DFT results

Crystal  Symmetry  Case  Functional  Remark  Result
monoclinic BiTeS  C2/m  under uniaxial strain of +2.4% in the [010] direction  PBEsol  -  mean transverse normal strain -0.775 %
InGeGaTe3  I4mm  -1% biaxial strain in the (100) plane  LDA  doubtful: the average over energy may be far from the value at the Fermi level itself, and can even change the other way  average DOS within approximately ±0.2 eV of the Fermi level 0.382 states/eV per atom
Fr2LuAgI5Br  I4mm  -  r²SCAN+SOC  -  reciprocal of the direction-averaged inverse hole effective mass 0.596 m₀; ΔH_mix relative to Fr2LuAgBr6 (Fm-3m) and Fr2LuAgI6 (Fm-3m) 4.193 meV per atom
La2GaTe  R-3m  -  r²SCAN  -  average DOS within approximately ±0.2 eV of the Fermi level 0.611 states/eV per atom; Fermi-surface average of vF 3.677 10⁵ m/s; intraband plasma frequency ωp (isotropic average) 2.682 eV; free-carrier plasma energy in the ab plane 3.056 eV; ωp ∥ c 1.706 eV; ρ0λ averaged over transport directions 27.16 10⁻¹⁶ Ω m²
orthorhombic Y4Se3S3  Pmc21  at the lattice parameters of La4Se3S3  PBEsol  doubtful  one-third of the trace of the high-frequency dielectric tensor 8.395; long-wavelength index of refraction (isotropic average) 2.897
Sc2In3N5  Imm2  -  r²SCAN  -  density ρ 5.544 g/cm^3; mean NN distance 2.123 angstrom; unit-cell parameter a 3.508 angstrom; b 17.41 angstrom; cell parameter along the c axis 4.949 angstrom; average In-site bond length (4 nearest neighbors) 2.166 angstrom
monoclinic Cu2GaAlS2Se2  C2  -  PBEsol  -  computed smallest valence-to-conduction band gap at the same k-point 0.863 eV
orthorhombic AlVO4  Cmcm  -  DD-r²SCANH  -  computed Eg 5.89 eV
CsGaTe2  C2/c  -  vdW-DF3-opt2  -  cell volume per atom 39.2 A^3/atom
BaMgAsBr  P4/nmm  -  HSE06  -  cell volume per atom 29.5 A^3/atom
orthorhombic MgCrO4  Cmcm  at the lattice parameters of MgMoO4  r²SCAN  -  mean NN distance 1.734 angstrom; average Cr-site bond length (4 nearest neighbors) 1.668 angstrom
cubic TiOsCoGa  F-43m  -  HSEsol  doubtful  computed smallest valence-to-conduction band gap at the same k-point 0.632 eV
orthorhombic Mn3Co4Ru2Bi3  Imm2  -  MACE-MPA-0 (machine-learned potential)  -  G_VRH 51.43 GPa; polycrystalline Young's modulus (Hill) 139.2 GPa; highest phonon frequency at q = 0 for the cell used in the calculation 201.5 cm-1; ΔH_mix relative to MnRu2Bi (Fm-3m) and MnCo2Bi (Fm-3m) 20.54 meV per atom; Voigt-Reuss-Hill Poisson ratio ν_VRH 0.353; polycrystalline longitudinal sound velocity 4.496 km s⁻¹
trigonal Ti2CN  P3m1  -  PET-MAD-S 1.6 (machine-learned potential)  -  E_f -1.56 eV/atom
tetragonal NbSbP2O10  P4mm  -0.8% isotropic strain within the (001) plane  HSE06  -  computed smallest valence-to-conduction band gap at the same k-point 3.571 eV
Sr3LaFe4C4  I4mm  -  PBEsol  -  average DOS within approximately ±0.4 eV of the Fermi level 0.791 states/eV per atom; G_VRH 33.02 GPa; polycrystalline Young's modulus (Hill) 84.24 GPa; elastic tensor component C11 201.1 GPa; elastic tensor component C12 12.30 GPa; elastic tensor component C13 23.42 GPa
trigonal Co2Sn2Ge  P-3m1  at the lattice parameters of Co2Al2Ge  PBEsol  -  average DOS within approximately ±0.2 eV of the Fermi level 0.335 states/eV per atom
tetragonal MgWPt2  P4/mmm  -  PBEsol  -  ab-plane ρ × λ 9.039 10⁻¹⁶ Ω m²; product of resistivity and electron mean free path along the c direction 11.58 10⁻¹⁶ Ω m²; Voigt-Reuss-Hill Poisson ratio ν_VRH 0.266; polycrystalline longitudinal sound velocity 4.571 km s⁻¹; shear sound speed (polycrystalline) 2.583 km s⁻¹; Debye temperature derived from elastic moduli 344.6 K
tetragonal Ga2AlP3  I-4m2  +1.5% isotropic strain within the (001) plane  PBEsol  -  computed Eg 1.31 eV
cubic TaCu2In  Fm-3m  +1% isotropic strain within the (110) plane  vdW-DF3-opt1  -  average DOS within approximately ±0.2 eV of the Fermi level 0.505 states/eV per atom; Fermi-surface average of vF 3.452 10⁵ m/s
rhombohedral In5Ga2As7  R3m  -  PET-OMAD-S (machine-learned potential)  without LO-TO splitting  highest optical phonon frequency at Γ 250 cm-1
Rb2NaRhI2Br4  C2/m  -  PBEsol  -  cell volume per atom 34.1 A^3/atom
tetragonal Co2GaAl  P4/mmm  -  BEEF-vdW  -  cell volume per atom 11.8 A^3/atom
tetragonal Al4NP2Bi  P-4m2  -  LAK  -  E_f -0.37 eV/atom
orthorhombic NiAg3  Pmmm  -  BLYP  doubtful: it includes the strain energy of another functional's geometry  E_f 0.21 eV/atom
orthorhombic SnPbSi2O8  Cmmm  -  PET-OMat-S (machine-learned potential)  -  G_VRH 92.19 GPa; polycrystalline Young's modulus (Hill) 239.9 GPa; Voigt-Reuss-Hill Poisson ratio ν_VRH 0.301; polycrystalline longitudinal sound velocity 6.997 km s⁻¹; shear sound speed (polycrystalline) 3.733 km s⁻¹; Debye temperature derived from elastic moduli 564.0 K
L21 MnPd2In  -  2.5 GPa  LDA (VWN)  -  net magnetization 1.03 μB/atom
rhombohedral Gd6TeO12  R-3  -  MACE-MPA-0 (machine-learned potential)  -  E_f -3.22 eV/atom
tetragonal LaAgMo2O8  I-4  -  DD-PBE0+SOC  -  computed Eg 4.76 eV
tetragonal Ir2RhCu  I-4m2  at the lattice parameters of Ir2RhPt  r²SCAN  -  ρab (phonon-limited, 300 K) 12.63 micro-ohm cm; phonon-limited electrical resistivity ρc at 300 K 42.22 micro-ohm cm; λe-ph 0.447; conduction-electron mean free path at 300 K 4.709 nm
tetragonal Cu8Ga  I4/mmm  at the lattice parameters of Pd8Ga  r²SCAN  -  computed Eg 0.00 eV
orthorhombic Zr2NbNi2  Immm  -  PET-OMat-S (machine-learned potential)  without LO-TO splitting  highest optical phonon frequency at Γ 260 cm-1